| Formula | System | Functional | Remark | Result |
|---|---|---|---|---|
| amorphous HfO2 with 6.7 OH per nm² | tetrakis(dimethylamido)hafnium adsorbed on a full inhibitor layer of (diethylamino)trimethylsilane (bound by SiMe3(NEt2) + H* → SiC3H9* + C4H11N; 2.5 per nm²), less one molecule per cell,, 1.19 nm² cell | transition-state theory on rev-vdW-DF2//r2SCAN+rVV10 | not checked against measurements; one patch of a glass that a learned potential made; with estimated vibrations | Arrhenius activation energy of molecular desorption (250 °C) 0.79 eV; log10 of the rate constant of molecular desorption in s⁻¹ (150 °C) 9.7; log10 of the rate constant of molecular desorption in s⁻¹ (250 °C) 11.5; log10 of the rate constant of molecular desorption in s⁻¹ (350 °C) 12.7 |
| amorphous Al2O3 surface bearing 7.2 OH groups per nm² | hexafluoroacetylacetone (enol) adsorbed, 1.11 nm² cell | transition-state theory on rev-vdW-DF2//r2SCAN+rVV10 | not checked against measurements; one patch of a glass that a learned potential made; the slab has a lower form | Arrhenius activation energy of molecular desorption (250 °C) 1.11 eV; log10 of the rate constant of molecular desorption in s⁻¹ (150 °C) 5.7; log10 of the rate constant of molecular desorption in s⁻¹ (250 °C) 8.3; log10 of the rate constant of molecular desorption in s⁻¹ (350 °C) 10.0; log10 of the rate constant of molecular desorption in s⁻¹ (450 °C) 11.2 |
| a-WO3 surface (4.1 OH nm⁻²) representing the native oxide of tungsten | butanal adsorbed, 1.46 nm² cell | transition-state theory on r2SCAN+rVV10 | not checked against measurements; one patch of a glass that a learned potential made | Arrhenius activation energy of molecular desorption (250 °C) 0.96 eV; log10 of the prefactor of molecular desorption in s⁻¹ (250 °C) 17.3; log10 of the rate constant of molecular desorption in s⁻¹ (150 °C) 5.9; log10 of the rate constant of molecular desorption in s⁻¹ (250 °C) 8.1; log10 of the rate constant of molecular desorption in s⁻¹ (350 °C) 9.6; log10 of the rate constant of molecular desorption in s⁻¹ (450 °C) 10.6 |
| bare W(110) | HfI4 adsorbed on a full inhibitor layer of butylphosphonic acid (bound by BuPO3H2 → PC4H10O3* + ½ H2; 5.4 per nm²), less one molecule per cell,, 1.48 nm² cell | transition-state theory on r2SCAN+rVV10 | not checked against measurements; the reference layer relaxed to a lower form; with estimated vibrations | Arrhenius activation energy of molecular desorption (250 °C) 0.51 eV; log10 of the prefactor of molecular desorption in s⁻¹ (250 °C) 17.8; log10 of the rate constant of molecular desorption in s⁻¹ (150 °C) 11.7; log10 of the rate constant of molecular desorption in s⁻¹ (250 °C) 12.9 |
| a-Si3N4 with 4.3 NH2/nm² and 4.3 NH/nm² | RuO4 adsorbed on a full inhibitor layer of benzotriazole (bound by benzotriazole + NH2* → C6H4N3* + NH3; 3.4 per nm²), less one molecule per cell,, 1.16 nm² cell | transition-state theory on r2SCAN+rVV10 | not checked against measurements; one patch of a glass that a learned potential made; the slab has a lower form; with estimated vibrations | Arrhenius activation energy of molecular desorption (250 °C) 0.58 eV; log10 of the prefactor of molecular desorption in s⁻¹ (250 °C) 15.4; log10 of the rate constant of molecular desorption in s⁻¹ (150 °C) 8.4; log10 of the rate constant of molecular desorption in s⁻¹ (250 °C) 9.8; log10 of the rate constant of molecular desorption in s⁻¹ (350 °C) 10.7 |
| methylated a-SiO2 (SiOCH model) with 2.8 Si-CH3 and 1.4 OH per nm² | diethyl sulfide adsorbed, 1.45 nm² cell | transition-state theory on optB88-vdW//r2SCAN+rVV10 | not checked against measurements; one patch of a glass that a learned potential made; the slab may have a lower form | Arrhenius activation energy of molecular desorption (250 °C) 0.83 eV; log10 of the rate constant of molecular desorption in s⁻¹ (150 °C) 6.6; log10 of the rate constant of molecular desorption in s⁻¹ (250 °C) 8.5; log10 of the rate constant of molecular desorption in s⁻¹ (350 °C) 9.8; log10 of the rate constant of molecular desorption in s⁻¹ (450 °C) 10.7 |
| clean (110) facet of Mo | MoCl5 adsorbed on a full inhibitor layer of 2,2,6,6-tetramethyl-3,5-heptanedione (enol) (bound by Hthd → C11H19O2* + ½ H2; 1.3 per nm²), less one molecule per cell,, 1.54 nm² cell | transition-state theory on r2SCAN+rVV10 | not checked against measurements; with estimated vibrations | Arrhenius activation energy of molecular desorption (400 °C) 7.13 eV; log10 of the prefactor of molecular desorption in s⁻¹ (400 °C) 18.1; log10 of the rate constant of molecular desorption in s⁻¹ (250 °C) -50.7; log10 of the rate constant of molecular desorption in s⁻¹ (400 °C) -35.3; log10 of the rate constant of molecular desorption in s⁻¹ (550 °C) -25.6 |
| bare Ru(0001) | isopropoxodimethylaluminium adsorbed on a full inhibitor layer of acetic acid (bound by AcOH → C2H3O2* + ½ H2; 7.6 per nm²), less one molecule per cell,, 1.57 nm² cell | transition-state theory on rev-vdW-DF2//r2SCAN+rVV10 | not checked against measurements; the inhibitors move aside, over an unknown barrier; with estimated vibrations | Arrhenius activation energy of molecular desorption (250 °C) 0.73 eV; log10 of the rate constant of molecular desorption in s⁻¹ (150 °C) 10.9; log10 of the rate constant of molecular desorption in s⁻¹ (250 °C) 12.6 |
| bare Cu(111) | RuO4 adsorbed on a full inhibitor layer of 2,2,6,6-tetramethyl-3,5-heptanedione (enol) (bound by Hthd → C11H19O2* + ½ H2; 1.3 per nm²), 1.48 nm² cell | transition-state theory on optB88-vdW//r2SCAN+rVV10 | not checked against measurements; the inhibitors move aside, over an unknown barrier; with estimated vibrations | Arrhenius activation energy of molecular desorption (250 °C) 3.21 eV; log10 of the rate constant of molecular desorption in s⁻¹ (150 °C) -21.2; log10 of the rate constant of molecular desorption in s⁻¹ (250 °C) -13.9; log10 of the rate constant of molecular desorption in s⁻¹ (350 °C) -8.9 |
| bare TiN(100) | ZrCl4 adsorbed, 1.16 nm² cell | transition-state theory on optB88-vdW//r2SCAN+rVV10 | not checked against measurements | Arrhenius activation energy of molecular desorption (250 °C) 3.43 eV; log10 of the rate constant of molecular desorption in s⁻¹ (150 °C) -22.3; log10 of the rate constant of molecular desorption in s⁻¹ (250 °C) -14.5; log10 of the rate constant of molecular desorption in s⁻¹ (350 °C) -9.2; log10 of the rate constant of molecular desorption in s⁻¹ (450 °C) -5.4 |
| Cu2O(100) slab with 5.6 bridge-bonded OH per nm² (native Cu oxide model) | MoCl5 adsorbed on a full inhibitor layer of aniline (bound by aniline + OH* → C6H6N* + H2O; 4.2 per nm²), 1.43 nm² cell | transition-state theory on r2SCAN+rVV10 | not checked against measurements; the adsorbed precursor is ionized, so this holds only at about one per cell; with estimated vibrations | Arrhenius activation energy of molecular desorption (400 °C) 0.84 eV; log10 of the prefactor of molecular desorption in s⁻¹ (400 °C) 16.5; log10 of the rate constant of molecular desorption in s⁻¹ (250 °C) 8.5; log10 of the rate constant of molecular desorption in s⁻¹ (400 °C) 10.3; log10 of the rate constant of molecular desorption in s⁻¹ (550 °C) 11.4 |
| amorphous TiO2 surface bearing 4.1 OH groups per nm² | MoO2Cl2 adsorbed on a full inhibitor layer of aniline (bound by aniline + OH* → C6H6N* + H2O; 2.7 per nm²), 1.46 nm² cell | transition-state theory on r2SCAN+rVV10 | not checked against measurements; one patch of a glass that a learned potential made; with estimated vibrations | Arrhenius activation energy of molecular desorption (400 °C) 1.45 eV; log10 of the prefactor of molecular desorption in s⁻¹ (400 °C) 17.5; log10 of the rate constant of molecular desorption in s⁻¹ (250 °C) 3.5; log10 of the rate constant of molecular desorption in s⁻¹ (400 °C) 6.6; log10 of the rate constant of molecular desorption in s⁻¹ (550 °C) 8.6 |